Computed values

α-cristobalite SiO2(101) with 4.9 single silanols per nm², etch step (*O)3SiF + HCOOH(g) → (*O)2SiF(OCHO) + *OH (HCOOH breaking the Si-O back bond), 1.63 nm² cell; HSE06-D3(BJ)//r2SCAN+rVV10 with a CCSD(T) cluster correction (remark: not checked against measurements); energy of adsorption before reaction (negative = favourable): -0.68 eV; energy change on forming the product from the separated reactants: 0.67 eV
Si(100)-(2×1), with one OH and one H on each dimer, and every OH on the same side of the row, etch step (*Si)2(*SiH)Si(OH) + HBr(g) → (*Si)(*SiH)SiBr(OH) + *SiH (HBr breaking the Si-Si back bond), 1.18 nm² cell; RPBE//r2SCAN+rVV10 (remark: not checked against measurements); adsorption energy of the reactant in the initial state, negative when bound: -0.09 eV; energy of the product relative to the separated reactants: 0.08 eV
H-covered Si0.5Ge0.5(001)-2×1, coherently strained to Si (−2.0% in-plane strain), reaction SiH4(g) + H* → SiH3* + H2(g) (exchange with a surface group; the molecule's Si atom gives one of its own H atoms to the leaving group, and takes the surface's) at a surface Si atom, 2.36 nm² surface cell; rev-vdW-DF2//r2SCAN+rVV10 (remark: not checked against measurements; one random arrangement of the alloy); ΔE_ads before reaction (negative if bound): -0.20 eV; overall reaction energy, from separated reactants to separated products: -0.21 eV; E_rxn with the gaseous product still adsorbed, relative to the separated reactants: -0.25 eV; desorption energy E_des (gaseous product): 0.04 eV
TiN(100) clean surface, reaction HfCl4 → HfCl3* + Cl* (dissociative adsorption), 1.16 nm² surface cell; RPBE//r2SCAN+rVV10 (remark: not checked against measurements; its electronic state is in doubt); ΔE_ads before reaction (negative if bound): -1.36 eV; E(product) − E(separated reactants): -0.08 eV